At the r2SCAN meta-GGA level, GaAl$_2$BP$_4$ (Pm) shows a crystallographic density D$_x$ of 2.971 g/cm3, a ⟨d$_{NN}$⟩ of 2.183 Å, an a of 5.285 Å, a b of 3.675 Å, a unit cell dimension c of 7.435 Å and a lattice parameter β (conventional cell) of 90.11 °. At the BEEF-vdW level, LiPtH (P4/mmm) shows a C$_{33}$ of 101.7 GPa, a C$_{44}$ of 27.97 GPa, an intraband plasma frequency ω$_p$ (isotropic average) of 5.857 eV, an in-plane Drude plasma frequency of 6.179 eV, a free-carrier plasma energy in the c direction of 5.152 eV and a direction-averaged ρλ of 15.40 10⁻¹⁶ Ω m². At the HSEsol level, Ni4Au (R-3m) (at 2 GPa) (remark: doubtful: the cell isn't fully relaxed) shows a volume per atom of 12.3 Å³ per atom. At the PET-OMat-S (machine-learned potential) level, Pd5Sn (C2/m) shows a Voigt–Reuss–Hill shear modulus of 39.51 GPa, a VRH-averaged elastic modulus E of 109.1 GPa, a polycrystalline Poisson's ratio ν (Hill average) of 0.381, a longitudinal sound velocity v$_l$ (polycrystalline) of 4.274 km s⁻¹, a polycrystalline shear wave velocity of 1.875 km s⁻¹ and a Debye characteristic temperature from elastic data of 250.0 K. According to PET-MAD-S 1.6 (machine-learned potential), BaPtInSn$_2$ (Imm2) has a formation energy from the elements of -0.77 eV/atom. At the PET-OMat-S (machine-learned potential) level, Ru2CuAl9 (P-3m1) shows a bulk modulus B of 125 GPa. At the TM level, CaSc$_2$HfO$_6$ (R-3) shows a computed energy band gap of 4.57 eV. At the HSE06 hybrid DFT level, Ca$_2$ZnAsSb (Cmc2$_1$) shows a computed minimum direct band gap of 1.174 eV. According to r2SCAN meta-GGA, TaTiZnGa (I-4m2) (on the lattice of ZrTiZnGa) has a mean density of states in a window of roughly ±0.2 eV centred on E$_F$ of 0.589 states/eV per atom, an average band velocity magnitude at E$_F$ of 4.268 10⁵ m/s, an intraband plasma frequency ω$_p$ (isotropic average) of 4.356 eV, an in-plane Drude plasma frequency of 4.941 eV, a free-carrier plasma energy in the c direction of 2.843 eV and a direction-averaged ρλ of 12.18 10⁻¹⁶ Ω m². At the AM05 level, SrNb$_2$Au$_2$ (I4/mmm) shows a computed energy band gap of 0.00 eV. At the TM level, HfTaW$_4$ (Cmmm) shows a volume per atom of 16.8 Å³ per atom. According to r2SCAN meta-GGA, MgCdCu4O6 (Pmm2) (remark: without LO-TO splitting) has a top zone-centre optical mode of 575 cm⁻¹. At the r2SCAN meta-GGA level, HfRh$_6$Ga (P4/mmm) shows a volume per atom of 14.4 Å³ per atom. At the r2SCAN meta-GGA level, SrCa$_2$LaRu (P4/mmm) shows a volume per atom of 36.2 Å³ per atom. At the DFT (PBEsol) level, ordered BaZr$_{0.5}$Ti$_{0.5}$O$_3$ (Fm-3m) (-0.75% uniaxial strain along [111]) shows an ε$_s$ of 107.6. At the optPBE-vdW level, PtRuCuAl (P4$_2$/mmc) (on the lattice of PtAgCuAl) shows a mean density of states in a window of roughly ±0.2 eV centred on E$_F$ of 1.345 states/eV per atom. At the r2SCAN meta-GGA level, K3InBr4 (I4/mmm) (+3.6% biaxial strain in the (001) plane) shows a ΔE vs. the undeformed cell of 10.74 meV atom⁻¹ and an average in-plane normal stress (+ tensile, − compressive) of 1.187 GPa. According to r2SCAN meta-GGA, CaBiS3 (C2/m) has a mean first-shell distance at the S site of 2.761 Å. At the DFT-LDA level, Cs$_2$MoF$_5$ (P4/mmm) (+1.5% biaxial strain in the (001) plane) (remark: not the ground state) shows a net magnetization of 0.38 Bohr magnetons per atom. According to HSE06 hybrid DFT, Be2AuGaSe4 (I-42m) has a computed minimum direct band gap of 2.123 eV. At the rMGGAC level, SrCa$_2$N$_2$ (P-3m1) (remark: doubtful: the run may have ended in a false, metastable or unconverged electronic or spin state) shows a computed minimum direct band gap of 2.212 eV. According to MS-B86bl, Ca$_2$SnF$_8$ (C2/m) has a volume per atom of 14.9 Å³ per atom. At the DFT (PBEsol) level, BaPdAgCd (R3m) shows a formation energy from the elements of -0.37 eV/atom. According to DFT-LDA, MgAg$_2$SiS$_4$ (I-42m) (at 1 GPa) has a lowest optical phonon frequency at Γ (imaginary shown as negative) of 50.22 cm⁻¹, an orientationally averaged electronic relative permittivity ε$_r$,∞ of 6.341, a polarization-averaged long-wavelength refractive index of 2.518 and a birefringence Δn (n$_e$ − n$_o$) of 0.139.